Computed values

LDA run on CdCoOS (P4/nmm) (remark: doubtful: it includes the strain energy of another functional's geometry) finished: ΔE_f = -0.70 eV/atom
mBEEF run on HfNb5Pd4Al6 (Amm2) (remark: doubtful: it includes the strain energy of another functional's geometry) finished: ΔE_f = -0.38 eV/atom
HSE06 run on copper scandium indium oxide Cu3ScIn2O6 (C2/m) finished: ΔE_f = -1.64 eV/atom
LDA run on wolframite-type GaTaO4 (P2/c) (remark: doubtful: it includes the strain energy of another functional's geometry) finished: ΔE_f = -2.79 eV/atom
LDA run on B-niobium(V) oxide (remark: doubtful: it includes the strain energy of another functional's geometry) finished: ΔE_f = -3.06 eV/atom [expt.: Nb2O5 (phase not stated): formation enthalpy -455.2 kcal/mol (298 K, combustion calorimetry)]
vdW-DF3-opt2 run on ordered Zr1.5Ti1.5Ir (R32) (remark: doubtful: it includes the strain energy of another functional's geometry) finished: ΔE_f = -0.49 eV/atom
PET-OMAD-S (machine-learned potential) run on La5RuSe4 (I4/m) finished: ΔE_f = -1.60 eV/atom
r²SCAN+SOC run on Pt-Cu-In compound Pt2CuIn4 (R-3m) (remark: doubtful: it includes the strain energy of another functional's geometry) finished: ΔE_f = -0.39 eV/atom
GAM run on ordered CsCaP0.5As0.5 (P4mm) (remark: doubtful: it includes the strain energy of another functional's geometry) finished: ΔE_f = -0.46 eV/atom
MACE-MPA-0 (machine-learned potential) run on ordered Mg0.2Cd0.8O (I4/mmm) finished: ΔE_f = -1.44 eV/atom
LDA run on iridium boride Ir3B2 (Fdd2) (remark: doubtful: it includes the strain energy of another functional's geometry) finished: ΔE_f = -0.15 eV/atom
rVV10 run on ordered SnS1.5Te0.5 (Pmc2_1), sheet, 1 layer finished: ΔE_f = -0.26 eV/atom
PET-MAD-S 1.6+D3(BJ) (machine-learned potential) run on ordered In0.75Ga0.25P0.5Sb0.5 (Amm2) finished: ΔE_f = -0.22 eV/atom
rev-vdW-DF2 run on Hg-Sn-Bi compound HgSnBi2 (R-3m) finished: ΔE_f = 0.11 eV/atom
HSE06 run on AgCdGaTe3 (Cc) finished: ΔE_f = -0.44 eV/atom
HSE06 run on Fe-Co-Pd compound Fe2Co3Pd3 (P3m1) (remark: doubtful: it includes the strain energy of another functional's geometry) finished: ΔE_f = -0.20 eV/atom